First-principles data

[binary-encounter-Bethe (BEB) theory on G0W0 levels//ωB97X-D3(BJ)] gaseous CH3CHFCH3, name: 2-fluoropropane (remark: not checked against measurements): electron-impact ionisation rate coefficient for Maxwellian electrons at kT = 2 eV = 7e-17 m³/s, electron-impact ionisation rate coefficient for Maxwellian electrons at kT = 3 eV = 8.7e-16 m³/s, electron-impact ionisation rate coefficient for Maxwellian electrons at kT = 5 eV = 7.9e-15 m³/s, electron-impact ionisation rate coefficient for Maxwellian electrons at kT = 10 eV = 5.2e-14 m³/s
[TASK] interstitial O atom in the vicinity of the a-HfO2/a-Al2O3 interface, at a depth of 5.5 Å in amorphous Al2O3 from interface 1, bonded to 1 Al + 1 O for q = +1 and to 3 Al for q = -2 (remark: one site in one model; a metastable level in HSE06; not converged with the cell's size; the same calculation in HSE06 missed its lab check): (-1/-2) charge transition level above the VBM of amorphous HfO2 = 1.07 eV
[optB88-vdW//rev-vdW-DF2] dissociation of adsorbed Si3H8 into adsorbed SiH3SiH2 and SiH3 on Si-terminated TaSi2(10-12) with 15.7 preadsorbed F atoms per nm², cell cross-section 1.53 nm^2 (remark: the same calculation in rev-vdW-DF2 missed its lab check on clean surfaces' barriers; the layer has a lower arrangement that the search missed; the surface itself rearranges; counts from the reactant's rearranged layer; the search may have missed a lower arrangement of the layer; may include a further rebuilding of the surface; no saddle, and the path may rise further): peak energy of the proposed reaction pathway with respect to the gaseous reactant = 1.95 eV
[r2SCAN] non-crystalline Ga-Zn oxide of metal composition Ga:Zn = 1:5, O atom (bonded to 4 Zn; 2.99 Å from the defect) at an O vacancy holding two H (charge +2; as one H on metal and a hydroxyl; the missing O was bonded to 4 Zn; nearest metals Zn at 1.9 Å, Zn at 2.0 Å, Zn at 2.4 Å, Zn at 2.7 Å and Zn at 3.5 Å) (remark: not checked against measurements; a learned potential made the glass; without the cell's charged background, about 0.2 eV higher per unit of positive charge; with the core hole its sign may differ): O 1s binding energy shift in the initial-state approximation, relative to the O mean in the pristine film = 0.47 eV, O 1s binding energy shift in the initial-state approximation, relative to the same atom without the defect = 0.09 eV
[r2SCAN] ordered Ga0.125Al0.875N in Cm, manganese interstitial (Mn_i), atomically ordered alloy (remark: this charge state isn't settled): nearest-neighbor Mn-N distance (charge state +2) = 2.07 Å, nearest-neighbor Mn-N distance (charge state -1) = 1.89 Å
[HSE06 ΔSCF on r2SCAN geometries] c-boron arsenide, beryllium–hydrogen complex (Be_B–H_i), charge 0, atom: Be with 1 H at 1.40 Å and 4 As at 2.10 to 2.44 Å, part of the defect (remark: such values missed their lab check, which had only other elements; one k-point can split like atoms by about 0.3 eV): Be 1s core-level shift with respect to Be_B in the -1 charge state = 1.26 eV
[r2SCAN on r2SCAN+rVV10 geometries] SiO2(101) (α-cristobalite, single SiOH: 4.9 nm⁻²), adsorbed product of the step O-VCl3* + H2O + H2O → O-VCl2(OH)* + HCl + H2O (earlier: VCl4 binds at O-H and loses Cl as HCl), at a coverage of 0.61/nm² (remark: the product may have lower forms): adsorption-induced vacuum level shift ΔE_vac (relative to the surface without adsorbate) = 0.24 eV
[DD-r2SCAN] c-indium oxide, zinc–zirconium complex (Zn_In–Zr_In), most favourable atomic arrangement for each defect charge (remark: the supercell may bias an open shell's anisotropy; not checked against measurements): lowest principal value of the elastic dipole tensor for q = +1, EF = E_VBM (positive = expansive) = -4.5 eV, elastic dipole tensor, middle principal component, q = +1, EF at VBM, positive if the defect expands the lattice = -3.2 eV, largest eigenvalue of the defect force-dipole tensor at charge +1, with the Fermi level at the valence band edge (positive when the defect expands the lattice) = -1.5 eV
[binary-encounter-Bethe (BEB) theory on G0W0 levels//ωB97X-D3(BJ)] gaseous GaF2Cl, name: chlorodifluorogallium (remark: this method missed its lab check): maximum total electron ionization cross section σ_max = 7.84 Å²
[r2SCAN] melt-quenched amorphous InGaZnO4 (quench rate 3 K/ps), O atom (bonded to 1 In, 2 Ga and 1 Zn; 3.23 Å from the defect) at an O vacancy holding one H (charge -1; as H on metal; the missing O was bonded to 2 Ga and 2 Zn; nearest metals Ga at 1.6 Å, Zn at 1.7 Å, Zn at 2.0 Å, Ga at 2.5 Å and Zn at 3.4 Å) (remark: not checked against measurements; a learned potential made the glass; it may ionize in a larger cell; metals trap two of the electrons, and in HSE06 such forms are almost never as stable as charge +1; without the cell's charged background, about 0.2 eV higher per unit of positive charge; with the core hole its sign may differ): O 1s binding energy shift in the initial-state approximation, relative to the O mean in the pristine film = 0.19 eV, O 1s binding energy shift in the initial-state approximation, relative to the same atom without the defect = 0.07 eV
[PBE0-D3(BJ) on r2SCAN+rVV10 geometries] amorphous GeSe, one H2O molecule (remark: not checked against measurements; a learned potential made the glass; in some cells a lower path may be missing, or what the saddle joins is unconfirmed, or the barrier is only a lower bound for its path): median percolation barrier for permeation through 5 glass cells, each measured from the free gas = 0.71 eV, 5-cell median of the bottleneck energy on the easiest diffusion path through the glass, relative to the most stable site = 1.20 eV
[r2SCAN] amorphous-phase Ga2O3, O atom (bonded to 3 Ga; 3.89 Å from the defect) at interstitial H (charge +1; as a hydroxyl; nearest metals Ga at 2.5 Å, Ga at 2.5 Å, Ga at 2.8 Å, Ga at 2.9 Å and Ga at 3.2 Å) (remark: such values missed their lab check; a learned potential made the glass; includes a lasting rearrangement of the glass): ¹⁷O C_Q = 4.40 MHz, η (EFG) = 0.76
[r2SCAN+rVV10] H-covered Ge(001)-2×1, reaction H* + H* → H2(g) (recombinative desorption) at facing atoms of two dimer rows (Ge-H and Ge-H), periodic surface cell, 2.56 nm²: zero-point vibrational energy correction to the barrier height = -0.15 eV, zero-point energy correction to the reaction energy to the separated products = -0.13 eV
[DD-r2SCAN] gallium nitride (GaN), fluorine–manganese complex (F_N–Mn_Ga), most favourable atomic arrangement for each defect charge (remark: not checked against measurements): relaxation volume for q = +1, EF at the VBM = 8.3 Å³, relaxation volume at charge +1, Fermi level at the bottom of the conduction band = 14.4 Å³, biaxial strain coefficient of the formation energy ((001) plane, tensile strain positive) in charge state +1, Fermi energy at the valence-band maximum = -201 meV/%, strain derivative of the defect formation energy for uniaxial stress along [100] (tensile strain positive), charge state +1, EF at the VBM, minimum over defect orientations = -72 meV/%, upper limit over orientations of the formation energy vs. tensile strain slope, uniaxial stress along [100], charge +1, Fermi energy at the valence band edge = -65 meV/%
[r2SCAN+rVV10//rev-vdW-DF2] HCO on C6H6/Mo(321) at a precoverage of 1.2 C6H6/nm², cell cross-section 1.67 nm^2 (remark: the same calculation in rev-vdW-DF2 missed its lab check on clean surfaces; the clean surface's cell may differ in width): shift in adsorption energy vs. the clean surface (positive if weaker) = 0.00 eV
[rev-vdW-DF2] substitutional Ta at the Mo site 5.0 Å below the Si-terminated (112) surface of tetragonal MoSi2: r(Ta–nearest Mo) = 3.22 Å